Calculated properties

1. NH-decorated oxygen vacancy close to the a-SiO₂/a-InGaZnO₄ interface in model 2, a-InGaZnO₄ side of interface 1, d = 6.6 Å: TASK (remark: one site in one model; shallow levels aren't counted; the passivant doesn't stay bonded at the defect) equilibrium charge state for E_F = E_VBM of a-InGaZnO₄ 1 e, equilibrium charge state at E_F = E_C in a-InGaZnO₄ 0.00 e
2. oxygen vacancy with 2 incorporated hydrogen atoms near the interface of amorphous Al₂O₃ on amorphous InGaZnO₄, a-InGaZnO₄ side of interface 1, d = 0.2 Å: hybrid DFT (HSE06) (remark: one site in one model; shallow levels aren't counted; the passivant doesn't stay bonded at the defect; its depth differs with its charge) equilibrium charge state for E_F = E_VBM of a-InGaZnO₄ 4 e, equilibrium charge state at E_F = E_C in a-InGaZnO₄ 2 e